When HfCu2As2 (P-3m1, No. 164) is calculated with r2SCAN meta-GGA, the magnetic moment is 0.00 μB/atom.
We ran r²SCAN+rVV10 on CsScO2 (P2_1/m, No. 11) and found that its density is 5.23 g/cm³ and its cohesive energy is 5.58 eV/atom.
When Rb2NaAsCl6 (Fm-3m, No. 225) is calculated with r²SCAN+rVV10, the formation energy is -1.72 eV/atom.
We ran r2SCAN meta-GGA on NbMo3Co4Si4 (P1, No. 1) (remark: the magnetic order is undecided) and found that its magnetic moment is 0.00 μB/atom.